Calculated properties

compound	method	remark	log₁₀ of the hole density in cm⁻³	common logarithm of the solubility per cubic centimeter	supersaturation in energy terms [eV]
4H-SiC, doped with 10^20.5 cm⁻³ Al, grown at 1750 °C with anion share 0.8 and 10^−4 bar of hydrogen, annealed at 1675 °C	r2SCAN	hydrogen from H2 or its compound with the anion, whichever gives it the lower chemical potential	20.50	20.20	0.277